Simulation summary

[r2SCAN meta-GGA] Al substituting for Ru at the Σ5 (210)[001] symmetric tilt grain boundary in RuAl with the CsCl structure, substituting for Ru 2.8 Å from the boundary plane, one antisite atom per 1.19 nm² (remark: not checked against measurements): segregation energy from a substitutional site in bulk RuAl (negative if bound) = -0.28 eV